Simulation summary

| Crystal | Space group | System | Theory | Remark | Result |
|---|---|---|---|---|---|
| gaseous SiEtF3 | - | name: ethyltrifluorosilane | ωB97M-V//ωB97X-D3(BJ) | not checked against measurements; the ion is at best metastable | anion VDE 1.52 eV |
| amorphous multicomponent oxide with In, Ga and Zn cations in a mole ratio of 2:1:1 | - | O atom (bonded to 2 Ga and 2 Zn; 3.39 Å from the defect) at interstitial H (charge -1; as a hydroxyl; nearest metals Ga at 2.4 Å, Ga at 2.7 Å, In at 2.7 Å, Ga at 2.8 Å and Ga at 3.1 Å) | DFT-r2SCAN | not checked against measurements; a learned potential made the glass; the structure isn't a minimum in HSE06; it may ionize in a larger cell; metals trap two of the electrons, and in HSE06 such forms are almost never as stable as charge +1; without the cell's charged background, about 0.2 eV higher per unit of positive charge; with the core hole its sign may differ | O 1s XPS binding energy shift (initial-state approximation) referenced to the mean of all O sites in the defect-free film 0.34 eV; initial-state oxygen 1s core-electron binding energy minus that of the same atom without the defect -0.07 eV |
| decomposition of CH$_3$CH$_2$C* into CH$_3$CHC* and H* over Ni/Si-terminated NiSi(010) (lattice constants ordered b < a < c) | - | - | r2SCAN+rVV10//rev-vdW-DF2 | the same calculation in rev-vdW-DF2 missed its lab check | energy barrier for the surface reaction from the adsorbed initial state 0.55 eV |
| polar orthorhombic Hf$_{0.5}$Zr$_{0.5}$O$_2$ (space group Pca2₁) | - | coherently strained (011) film, +1% biaxial, disorder represented by one Hf$_{16}$Zr$_{16}$O$_{64}$ quasirandom cell, single ferroelectric domain, 1-axis long, 3-axis parallel to the fluorite-referenced polarization | r2SCAN+rVV10 | not checked against measurements | d$_{33}$,f along the film normal -2.47 pm/V |
| gaseous AlH3(SMe2) | - | name: (dimethyl sulfide)trihydridoaluminium | ωB97M-V without VV10//ωB97X-D3(BJ) | - | permanent dipole moment 4.76 D |
| amorphous SiO2 with 4.1 OH per nm² | - | inhibitor layer of p-toluidine (bound by toluidine + OH* → C7H8N* + H2O), 1.45 nm² cell | HSE06-D3(BJ)//r2SCAN+rVV10 | r2SCAN+rVV10 missed its lab check on layers' densities and losses; one patch of a glass that a learned potential made; the slab has a lower form; this layer may not form | reaction energy per added molecule from 0 to 0.7 per nm² -0.11 eV; reaction energy per added molecule from 0.7 to 1.4 per nm² -0.02 eV; reaction energy per added molecule from 1.4 to 2.1 per nm² -0.04 eV; reaction energy per added molecule from 2.1 to 2.8 per nm² 0.12 eV |
| lone Ir atom on free-standing graphene with a triangular tetravacancy (central C and its three neighbours missing) singly H-terminated at its 6 rim sites | - | - | RPBE on r2SCAN+rVV10 geometries | the same calculation in r2SCAN+rVV10 missed its lab check | transition-state energy relative to the isolated atom, for passage through the sheet -1.13 eV; transition-state energy for passing through the sheet, relative to an adatom on the pristine sheet -0.48 eV |
| interstitial O in amorphous InGaZnO4 (cooled at 270 K/ps) | - | at a site where it rests at charge 0 as a peroxide ion, with O bonded to Zn at 2.02 Å, Ga at 2.06 Å, and O bonded to Ga at 1.98 Å, Zn at 2.03 Å | DD-PBE0 | a learned potential made the glass; not checked against measurements, and a related check on crystals missed; a single hole may be bound too weakly; one site in one model; includes a lasting rearrangement of the glass | effective correlation energy U -0.24 eV |
| the gas-phase dissociation IrF3(NH2) → IrF3 + NH2 | - | - | CCSD(T)//ωB97X-D3(BJ) | not checked against measurements | ΔE$_{diss}$(0 K) 3.11 eV |
| NH3 adsorbed on Si(111), with one Cl on each top Si atom | - | coverage 0.87 per nm², intact | RPBE-D3//r2SCAN+rVV10 | not checked against measurements | energy of adsorption, negative when adsorption is favorable -0.13 eV |
| bare W(110) | - | reaction Mo(PhEt)2 → C16H19Mo* + H* (by C-H scission; Mo(PhEt)2 = bis(ethylbenzene)molybdenum) at a full inhibitor layer of butylphosphonic acid (bound by BuPO3H2 → PC4H10O3* + ½ H2; 5.4 per nm²), 1.48 nm² cell, gas at 10 Pa | transition-state theory on r2SCAN+rVV10 | not checked against measurements; from a constrained structure, not a true saddle; with estimated vibrations | log10 of the pre-exponential factor for the reaction from the adsorbed state in s⁻¹ at 250 °C 11.6; log10 of the surface reaction rate constant relative to the adsorbed state, k in s⁻¹, T = 250 °C -53.8 |
| Mo | Im-3m | Br trapped at a vacancy, Br next to 14 Mo | DFT-r2SCAN | - | nearest Br–Mo separation 2.75 Å; off-center displacement of Br from the vacancy at the nearest ideal Mo site 0.00 Å |
| metal-insulator-metal stack of monoclinic (010) HfO$_2$ with (001) TiN electrodes and an additional oxygen dose of 3.7 × 10¹⁴ atoms/cm² | - | O atom (bonded to 1 H at 0.97 Å, 1 Ti at 2.05 Å and 1 Hf at 2.06 Å; bonded to the added H; 2.0 Å into the monoclinic HfO2(010) from the electrode's outer plane) at interstitial H (2.2 Å into the monoclinic HfO2(010) from the electrode's outer plane) in a stack | PBEsol ΔSCF on r2SCAN geometries | atoms' shifts narrowly missed their lab check; one small model of the interface; the oxide's binding energies are probably too high | O 1s binding energy relative to the Fermi level, calibrated to one measured line 531.81 eV |
| 4H-CSi | - | complex formed by a vacant Si site and a vacant C site, 4H polytype, charge -1, spin 1/2, on the quasi-cubic site of C and the quasi-cubic site of Si, about Cs symmetry, nucleus: Si with 4 C at 1.78 to 1.91 Å, 3.69 Å from the atom with the most spin, mean of 2 alike | PBEsol on HSE06 geometries | a mean over unlike nuclei or directions; the isotropic part lacks core polarization | ²⁹Si isotropic hyperfine coupling constant 5.17 MHz; b(²⁹Si) (A∥ = a + 2b) -0.18 MHz |
| NH$_2$⁺ + MgCl + 2e⁻ fragmentation channel of gas-phase MgCl(NH$_2$) under electron impact | - | - | r2SCAN-D4//ωB97X-D3(BJ) | not checked against measurements | thermochemical onset at 0 K 14.39 eV |
| InGaZnO$_4$ (R3m) with [Al_Ga] = 7.7×10²⁰ cm⁻³ (6.25% of all Ga sites) | - | gallium and zinc occupying different crystal layers, neutral dopant superlattice, r2SCAN cell parameters of the undoped host, SOC excluded | LAK on r2SCAN geometries | not checked against measurements | impurity scattering potential for electrons (rms matrix element times cell volume) at q = 0.60 Å⁻¹ and 1.09 eV from the conduction band edge 35 eV Å³ |
| interstitial H near the Si(001)/Si$_3$N$_4$ interface | - | 1.6 Å into Si from interface 2, 2 Si bonds at q = +1, 1 Si bonds at q = -1 | DFT-HSE06 | one site in one model; this method missed its lab check | spacing of the (q/q−1) and (q+1/q) charge transition levels, U_eff = ε(q/q−1) − ε(q+1/q), at q = 0 -0.29 eV |
| hydroxylated α-Al$_2$O$_3$(0001) surface with 15.3 bridging OH groups per nm² | - | intact adsorbed EtOH, θ = 0.73 nm⁻² | r2SCAN on r2SCAN+rVV10 geometries | - | adsorption-induced vacuum level shift ΔE$_{vac}$ (relative to the surface without adsorbate) 0.02 eV |
| CH$_3$CCH adsorbed on Ni-terminated δ-Ni$_2$Si(100) (axes b < a < c) | - | - | optB88-vdW//rev-vdW-DF2 | the same calculation in rev-vdW-DF2 missed its lab check on binding energies | G$_{ads}$ (harmonic), 10 Pa, 200 °C -0.59 eV; G$_{ads}$ (harmonic), 10 Pa, 300 °C -0.32 eV; G$_{ads}$ (harmonic), 10 Pa, 400 °C -0.06 eV |
| Pt(111) with 0.9 F/nm² on the terrace | - | etch step *PtF3 + *F → PtF4(g) (the Pt is an adatom, and takes F from the terrace), cell area 1.07 nm² | r2SCAN+rVV10 | its electronic state is in doubt; the open-shell product is less sure | ZPE correction to ΔE$_r$ to the separated products 0.00 eV |
| wurtzite GaN | P6$_3$mc, no. 186 | complex formed by a vacant N site and a Fe-for-Ga substitution, charge +2, spin 2, about Cs symmetry, nucleus: Ga with 4 N at 1.94 to 1.97 Å, 3.03 Å from the atom with the most spin, mean of 2 alike | DD-PBE0 on HSE06 geometries | - | e²qQ/h for ⁶⁹Ga 6.27 MHz; net spin within the atom's Voronoi cell 0.007 electrons |
| reaction Si(OSiH$_3$)$_2$(OH)-OSiH$_3$ + HF + HCl (aq, Si-O cleavage, SiO$_2$ cluster model) | - | 1 M pre-complexed etchant, +3 explicit H2O, associative route | ωB97M-V/C-PCM//B3LYP-D4 | this method missed its lab check; in ωB97M-V/SMD it lies below a neighboring minimum, so is no barrier from that side | G(TS2) − G(separated reactants) for H transfer at 25 °C 38.9 kJ mol⁻¹ |
| orthorhombic Ge$_2$Pt$_3$ | Cmcm, no. 63 | structure optimized with r2SCAN, axes chosen so that b > c > a | HSE06 + Boltzmann transport with a constant mean free path | the same calculation in r2SCAN missed its lab check; a component's sign depends on the scattering that is assumed | ordinary R$_H$ (B ∥ a, B → 0, 295 K) -0.113 ×10⁻¹⁰ m³/C; 295 K ordinary Hall coeff. (low field, B along b, − for electrons, + for holes) -0.645 ×10⁻¹⁰ m³/C; ordinary Hall coefficient R$_0$ in the low-field limit (T = 295 K, H ∥ c, negative for electrons) -1.34 ×10⁻¹⁰ m³/C; orientation-averaged normal Hall coefficient at 295 K (low field, negative for n-type conduction) -0.698 ×10⁻¹⁰ m³/C |
| an extra V atom in amorphous SiO2 | - | charge 0, mean over cells' lowest sites | DFT-r2SCAN | a learned potential made the glass | QTAIM charge of V 1.39 e; total magnetisation 3 μB |
| Al at the symmetric Σ11 (113)[1$\bar{1}$0] tilt GB in face-centered cubic Ir | - | substituted for Ir, areal solute concentration 1.17 atoms/nm² | PBEsol with spin–orbit coupling + Landauer transport | the same calculation in r2SCAN missed its lab check on pure metals' clean boundaries; may not be converged | excess specific resistance relative to the clean boundary 0.072 fΩ m²; RA 0.400 fΩ m²; mean reflection coefficient for electrons 43.7 %; area-normalized Landauer conductance 1.092 ×10¹⁵ S/m² |
| one F atom replacing one O atom in amorphous In-Ga-Zn oxide (In:Ga:Zn atomic ratio 10:1:1) | - | O site originally coordinated by Ga (1.86 Å) and three In (2.18, 2.24, 2.28 Å), E$_F$ at the CBM, referenced to ½F$_2$ and ½O$_2$ | DFT-HSE06 | a learned potential made the glass; not checked against measurements; one site in one model; in a larger cell the conduction band may take its electrons | ΔE$_f$ (charge -1) 0.56 eV |
| gas-phase dissociative ionization e⁻ + ZrCl(OEt) → ZrCl + OEt⁺ (rearranged) + 2 e⁻ | - | - | CCSD(T)//ωB97X-D3(BJ) | not checked against measurements; a ground state's spin is unsure | thermochemical onset at 0 K 11.77 eV |
| gaseous PF3 | - | - | PBE0-D3(BJ) | - | r(P–F) 1.57 Å |
| H-passivated Ge(111) (one H per top-layer Ge) | - | recoil ejection of GeH from the surface, GeH recoiling as a unit along the outward normal, bound to the surface by 3 Ge–Ge bonds, its Ge initially 1.55 Å below the uppermost atom, 1.25 nm² supercell at 0 K | DFT-r2SCAN | - | mean length of its Ge-Ge bonds to the surface (before the kick) 2.44 Å; Ge-H bond length within the group (before the kick) 1.55 Å; net Bader charge on the group before the kick 0.00 e |
| amorphous TiO$_2$ network | - | reaction Ti-O + NH3 → Ti-NH2 + H-O of one molecule with one Ti-O bond, single site chosen for a low-energy product: bond length 1.79 Å, Ti under attack with 5 O neighbors, departing O with 2 Ti neighbors and a bond angle of 138° | r2SCAN+rVV10 | this method missed its lab check on reaction energies; a learned potential made the glass; other bonds change too; the search is unsure in glasses with a metal; the attacked bond doesn't fully break | ΔE$_r$ with respect to the isolated gas molecule and the empty glass host (exothermic if < 0) -0.34 eV |
| gaseous trichlorooxovanadium (VOCl3) | - | V atom (bonded to O and 3 Cl), isolated molecular species | RPBE ΔSCF on r2SCAN+rVV10 geometries | its lab check passed, but lacked some of these elements; its calibration, in a metal, may not carry over; less sure for a transition metal in a compound | V 2p3/2 binding energy (referenced to the vacuum level, calibrated to one measured line) 523.97 eV |
| amorphous multicomponent oxide with In, Ga and Zn cations in a mole ratio of 1:2:1 | - | O atom (bonded to 2 In and 1 Ga; 2.40 Å from the defect) at an O vacancy (charge 0; the missing O was bonded to 3 Ga; nearest metals Ga at 1.6 Å, Ga at 1.8 Å, Ga at 2.4 Å, Zn at 2.7 Å and Ga at 3.5 Å) | HSE06 on r2SCAN geometries | such values missed their lab check; a learned potential made the glass | nuclear quadrupole coupling constant C_Q of ¹⁷O 5.09 MHz |